Calculated properties

crystal	space group	system	functional	remark	result	observed
TbNi2P2(100) slab	I4/mmm, no. 139	3.8 Å thick film	DFT-PBEsol	-	magnetic moment 1.18 Bohr magnetons per atom	-
Hf2TiS5Se	Cm	sheet, 3 layers	r2SCAN+D3(BJ)	-	theoretical E_gap 0.70 eV	-
Ti4NbC4	I4/m, no. 87	N incorporated on the C sublattice, substitution level 1/16	DFT-PBEsol	-	substitution energy -2.19 eV	-
Y4CSeS2	P2/m, no. 10	I incorporated on the S sublattice (site 2 of 2), substitution level 1/8	r2SCAN+SOC	doubtful: it includes the strain energy of another functional's geometry	substitution energy 2.19 eV	-
ordered PbSe0.5Te0.5(11-20) slab	R3m, no. 160	8.7 Å thick film	DFT-HSE06	-	E_vac − E_VBM 5.09 eV	-
beta-AgGaO2(100) slab	-	10.9 Å thick film	DFT (LDA)	-	E_vac − E_VBM 5.88 eV	-
Pd3Ni3Ge2Si	P31m	-	DFT-r2SCAN	-	lattice constant a 6.212 Å; c-axis lattice parameter 3.514 Å	-
γ′-Ni3Al	-	Ge incorporated on the Al sublattice, doped with 25% germanium	DFT (LDA)	-	average DOS within approximately ±0.4 eV of the Fermi level 1.022 states/eV per atom; total spin moment ms of the cell 0.000 μB; largest local spin magnetic moment μ_spin 0.000 μB; near-EF spin polarization -19.58 %	-
beta-WB(100) slab	-	9.5 Å thick film	DFT (LDA)	doubtful: it includes the strain energy of another functional's geometry	specific surface energy 4.34 J m⁻²	-
La2ZnO2	I4/mmm, no. 139	neutral missing O atom, pure-element reservoirs, 25-atom supercell	SOGGA11	doubtful: it includes the strain energy of another functional's geometry	formation energy E_f 4.89 eV	-
La2Ni2GeAs	P-6m2, no. 187	-	vdW-DF3-opt1	-	average DOS within approximately ±0.4 eV of the Fermi level 0.711 states/eV per atom	-
CdAs2(001) slab	P4_12_12, no. 92	10.3 Å thick film	TASK	-	theoretical E_gap 1.81 eV	bulk CdAs2 (I4122): band gap 1.0 eV (approximate value, crystalline)
NaBC	P-6m2	-	DFT-PBEsol	-	CBM effective mass 0.33 m_0	-
Pb3Nb2O8	R-3m, no. 166	-	DFT-r2SCAN	-	average volume per atom 16.2 Å³/atom	-
Ni6BSn2(111) slab	Fm-3m, no. 225	13.0 Å thick film	DFT-r2SCAN	-	mean NN distance 2.089 Å; separation of the film's two opposite outermost atomic planes 11.40 Å; closest atom–atom distance 1.902 Å	-
TaTi2Si3(100) slab	P2/m, no. 10	11.2 Å thick film	DFT-r2SCAN	doubtful	average DOS within approximately ±0.2 eV of the Fermi level 0.581 states/eV per atom	-
Ca5Mg	P-6m2	neutral Ca vacancy (site 2 of 3), 24-atom cell	DFT-r2SCAN	-	average DOS within approximately ±0.4 eV of the Fermi level 1.087 states/eV per atom	-
CoRuCu16	C2/m	-	DFT-r2SCAN	-	average DOS within approximately ±0.4 eV of the Fermi level 0.455 states/eV per atom; near-EF spin polarization -14.12 %; largest local spin magnetic moment μ_spin 1.852 μB	-
CsFeGaF6(11-20) slab	P312, no. 149	8.1 Å thick film	r2SCAN+rVV10	-	largest local spin magnetic moment μ_spin 3.578 μB	-
Pt2SSe2Te	P2_1, no. 4	2D sheet, 3-layer-thick film	r2SCAN+rVV10	-	theoretical direct gap Eg,dir 0.956 eV	-
Ag2AuGaF6(010) slab	C2/m, no. 12	4.3 Å thick film	WC	doubtful: it includes the strain energy of another functional's geometry	specific surface energy 0.36 J m⁻²	-
La3GeN	C2/m, no. 12	-	DFT-r2SCAN	-	lattice constant a 9.930 Å; lattice parameter b 9.930 Å; c-axis lattice parameter 5.143 Å	-
ZrPd2Zn2(100) slab	P4/mbm, no. 127	11.0 Å thick film	rev-vdW-DF2	-	average DOS within approximately ±0.2 eV of the Fermi level 0.696 states/eV per atom	-
MoOCl4	I4, no. 79	N incorporated on the O sublattice, substitution level 1/4	HSE06+D3(BJ)	doubtful: the run may have ended in a false, metastable or unconverged electronic or spin state	theoretical largest eigenvalue gap in the neighborhood of the Fermi level 1.798 eV	-